DFT results

r2SCAN meta-GGA predicts that Mn$_3$V$_5$ [P4/mmm] has an elastic constant C$_{11}$ of 222 GPa, an elastic constant C$_{12}$ of -5.0 GPa, an elastic constant C$_{13}$ of -2.7 GPa, an elastic constant C$_{33}$ of 261 GPa, an elastic constant C$_{44}$ of 68.4 GPa and an elastic constant C$_{66}$ of 74.2 GPa.
r2SCAN meta-GGA gives Cu2Au3 [Immm] an elastic constant C$_{44}$ of 70.5 GPa, an elastic constant C$_{55}$ of 45.5 GPa and an elastic constant C$_{66}$ of 59.2 GPa.